When ordered Sn0.1Ge0.9 in I-4, No. 82 is calculated with r2SCAN, the ρ is 5.38 g cm⁻³, the signed distance to the hull of all other phases (positive above) is 14 meV/atom and the atomization energy per atom is 3.79 eV per atom.
When HfCo3B2 in P6/mmm, No. 191 is calculated with r2SCAN, the bulk modulus B0 is 273 GPa.
We ran HSE06 with spin-orbit coupling where it matters, over all directions on NaCl-type radium oxide and found that its CBM effective mass is 0.49 m_0.
When PtVO4 in I41md, No. 109 is calculated with r2SCAN, the formation energy is -1.7 eV per atom.
When Ca4Nb2O9 in P21/c is calculated with HSE06, the calculated minimum direct band gap is 4.66 eV.
We ran the study of adsorption in HSE06+D4 (starting from r²SCAN's structures) on NiBeP (111) in F-43m, No. 216 and found that its energy change on chlorine adsorption using the HSE06 hybrid functional with Grimme's D4 dispersion is -1.27 eV, its energy of adsorption of OH from the D4-corrected HSE06 hybrid functional is -0.68 eV and its E_ads(Cl) − E_ads(OH) (HSE06+D4) is -0.60 eV.
When Ba4TiTe2O12 in R-3m, No. 166 is calculated with r2SCAN, the V/N is 16 A^3/atom.
When Sc2InO in Cmcm is calculated with r²SCAN+rVV10, the calculated energy band gap is 0.0 eV.
When Tm7P3S6 in P-31m, No. 162 is calculated with HSE06 (remark: 4f levels left out), the calculated energy band gap is 1.0 eV.
When MgZnSi2P4 in I-4 is calculated with LAK, the formation energy is -0.5 eV per atom.
When W9Al in P4/m, No. 83 is calculated with r2SCAN, the formation energy is 0.0 eV per atom.
We ran r²SCAN+U on ZnNi9O4(OH)8F4 in P2/m, No. 10 and found that its V/N is 9 A^3/atom.